formula & symmetry & case & functional & remark & formation enthalpy [eV per atom] & experiment \\
\hline
Hf2Ni2Sn & P42/mnm & - & r2SCAN+rVV10 & doubtful: it includes the strain energy of another functional's geometry & -0.60 & - \\
ZrSnSe4 & Pmn2_1 & - & DFT-r2SCAN & doubtful: it includes the strain energy of another functional's geometry & -0.94 & - \\
Ti3Ir & Fm-3m & - & DFT-r2SCAN & - & -0.56 & - \\
Zn2CdHgSe4 & I-42m & - & OFR2 & doubtful: it includes the strain energy of another functional's geometry & -0.58 & - \\
Co4P4TeSe3 & Pc & - & SOGGA & - & -0.54 & - \\
Tl2LiAgIBrCl2 & Pmm2 & - & DFT-HSE06 & - & -1.03 & - \\
ScBi2Se3SCl & Cm & - & DFT-r2SCAN & doubtful: it includes the strain energy of another functional's geometry & -1.05 & - \\
Nb2Ir2In & P4/mbm & - & BEEF-vdW & - & -0.37 & - \\
Ni2TeSe3 & R-3m & - & optPBE-vdW & - & -0.22 & - \\
H6Cd2SeSBr6 & P1 & - & r2SCAN+D3(BJ) & doubtful: it includes the strain energy of another functional's geometry & -0.59 & - \\
Mg4Pd5Au4 & C2/m & - & DFT-PBEsol & - & -0.52 & - \\
NaO & Cmce & - & DFT-HSE06 & - & -1.05 & Na2O2 (P-62m): formation enthalpy -504.6 kJ/mol (298 K) \\
Ni3Au2In2 & R-3m & - & r2SCAN+rVV10 & - & -0.05 & - \\
ZrTaAg & P4/nmm & - & DFT-PBEsol & - & -0.07 & - \\
AuAsO4 & I-4 & - & DFT-HSE06 & - & -0.65 & - \\
ZrTaSnSe6 & Cm & sheet, 1 layer & r2SCAN+D3(BJ) & - & -0.86 & - \\
Cu2RuPtZn & C2 & - & DFT-PBEsol & - & 0.03 & - \\
Co2Ag3Cu & P3m1 & - & DFT-r2SCAN & - & 0.30 & - \\
YScPd2Ga2 & P-3m1 & - & DFT-r2SCAN & - & -0.93 & - \\
In3AlGaP5 & Pm & - & SevenNet-l3i5 (machine-learned potential) & - & -0.32 & - \\
Ba3Sc2ZrO9 & P-3m1 & - & TM & doubtful: it includes the strain energy of another functional's geometry & -3.11 & - \\
Sr2Sn2Se3S & Cm & - & r2SCAN-L & doubtful: it includes the strain energy of another functional's geometry & -1.37 & - \\
Cd3S2Te & P6_3mc & - & r2SCAN+rVV10 & - & -0.69 & - \\
Mg5Pt2 & C2/c & - & r2SCAN+D3(BJ)+SOC & doubtful: it includes the strain energy of another functional's geometry & -0.62 & - \\
Ni2PTe2 & P6_3/mmc & 2D form, 1 ML & rVV10 & - & -0.12 & - \\
Ag2Al & C2/c & - & r2SCAN+SOC & doubtful: it includes the strain energy of another functional's geometry & -0.05 & - \\
YScGe2 & Pmc2_1 & - & SOGGA & doubtful: it includes the strain energy of another functional's geometry & -0.93 & - \\
MnFe2Ni & R-3m & - & DFT-PBEsol & doubtful & 0.02 & - \\
Ag2CdGeS4 & Pmn21 & - & PET-OMAD-S (machine-learned potential) & - & -0.35 & - \\
W3SeS & Cmcm & - & rVV10 & - & 0.06 & - \\
Pd3AuSn6 & R-3m & - & r2SCAN+SOC & doubtful: it includes the strain energy of another functional's geometry & -0.33 & - \\
Y2TaNbN4O2 & C2 & - & vdW-DF2 & - & -2.09 & - \\